Computed values

When LuBiV2O8 (I-4) is calculated with PBEsol (remark: doubtful), the hole mass (harmonic mean over directions) is 1.454 m_e.

When SnCaK4Se2Te2 (Pm, #6) is calculated with PBEsol+D3(BJ) (remark: doubtful: it includes the strain energy of another functional's geometry), the formation energy is -1.0 eV/atom.

When WTiN2 (P-6m2, #187) is calculated with r2SCAN, the density of states within about 0.2 eV of the Fermi level is 0.405 states/eV per atom and the mean Fermi velocity is 5.617 10⁵ m/s.

When Ga5N3O3 (Pmm2, #25) is calculated with r2SCAN, the mean electronic relative permittivity is 4.281 and the long-wavelength refractive index (mean over directions) is 2.069.

We ran PBEsol on PtO2F (C222_1, #20) (remark: without LO-TO splitting) and found that its highest zone-center phonon frequency is 969 cm-1.

We ran LDA on MnVK2F6 (Fm-3m, #225) and found that its calculated band gap is 0.8 eV.

When ZrSn2S3Se3 (P3m1) is calculated with HSE06+D3(BJ), the lowest optical phonon at the zone centre (negative if imaginary) is 24.66 cm⁻¹.

When MoLi3O3F3 (R3, #146) (under an applied pressure of 1.5 GPa) is calculated with r2SCAN, the static dielectric constant is 9.

When Mg2NaRbP2 (P4mm, #99) is calculated with PET-MAD-S 1.6 (machine-learned potential), the lowest optical phonon at the zone centre (negative if imaginary) is 84.37 cm⁻¹.

We ran Stillinger-Weber (force field) on Hg4SeTe3 (Pmm2) and found that its volume is 32 Å³/atom.

We ran HISS on Pb3S2I2 (C2/m, #12) and found that its volume is 36 Å³/atom.

We ran SevenNet-0 (machine-learned potential) on Au2RbCsO4 (Amm2, #38) and found that its lowest optical phonon at the zone centre (negative if imaginary) is 42.41 cm⁻¹.

When SnNi (Pmmn, #59) is calculated with PET-MAD-S 1.6 (machine-learned potential) (remark: without LO-TO splitting), the highest zone-center phonon frequency is 236 cm-1.

When ZnBa2 (I4/mcm, #140) is calculated with r2SCAN, the lowest optical phonon at the zone centre (negative if imaginary) is 38.14 cm⁻¹, the resistivity from phonons at 300 K (in the basal plane) is 68.20 μΩ cm, the resistivity from phonons at 300 K (along c) is 56.65 μΩ cm, the electron-phonon coupling constant λ is 0.576 and the electrons' mean free path at 300 K is 3.503 nm.

When Cu2HgPbS4 (I-42m) is calculated with optB86b-vdW, the volume is 22 Å³/atom.

When CuPd2Fe (Fmmm, #69) is calculated with optB86b-vdW, the net magnetic moment is 0.9 μB/atom.